Computed values

compound; case; theory; remark; calculated band gap (counting any defect levels) [eV]
polar orthorhombic (Pca21) ZrO2 with La on 6.25% of the cation sites, Si on 3.12% of the cation sites and compensating vacancies on 1.56% of the O sites; stress-free, one quasi-random Zr29La2SiO63 cell; LDA; "not checked against measurements; the polar phase is strongly distorted"; 3.7